Within LAK ΔSCF on r2SCAN geometries, an O atom (neighbours Ga at 1.84 Å (which has 4 O), Ga at 1.86 Å (4 O), In at 2.13 Å (5 O); 2.41 Å from the defect) at an O vacancy (charge +2; the missing O was bonded to 2 In and 1 Ga; nearest metals Ga at 2.1 Å, In at 2.2 Å, In at 2.3 Å, In at 3.1 Å and Zn at 3.4 Å) in amorphous In-Ga-Zn oxide (In:Ga:Zn = 3:1:1) (remark: not checked against measurements; a learned potential made the glass; without the cell's charged background, about 0.2 eV higher per unit of positive charge) is found to have a ΔBE(O 1s) relative to the O mean in the defect-free film of 0.63 eV.